First-principles data

AM05 gives W2Se3S in Cm (remark: doubtful: it includes the strain energy of another functional's geometry) an energy of mixing from WS2 and WSe2 in the R3m structure of 1.252 meV/atom.